First-principles data

Task: estimate the rVV10 result for C₁₀H₂₄Cu₂N₄O₈ (#2) (at a pressure of 4 GPa) (remark: not the ground state; doubtful: two programs disagree under rVV10).
Answer: reciprocal of the direction-averaged inverse hole effective mass 3.062 mₑ and largest single-site spin moment (m_max) 0.000 Bohr magnetons

Q: What does PBEsol+D3(BJ) give for chalcopyrite magnesium silicon diphosphide (uniaxial [100] strain of +1%)?
A: The reciprocal of the direction-averaged inverse hole effective mass is 0.341 mₑ, the 50th-percentile optical transition energy is 4.418 eV, the E_strain is 0.406 meV per atom and the tension-positive uniaxial stress is 0.677 GPa.

Q: What does PBEsol give for Zn₄Cd₆SeSTe₈ (#1) (+1% biaxial (001) strain at constant perpendicular cell length)?
A: The reciprocal of the direction-averaged inverse hole effective mass is 0.154 mₑ, the E_strain is 1.604 meV per atom and the average in-plane stress (tensile positive) is 1.020 GPa.

Task: estimate the mTASK result for C₃H₆S (#14) (at a pressure of 3 GPa) (remark: doubtful).
Answer: reciprocal of the direction-averaged inverse hole effective mass 2.515 mₑ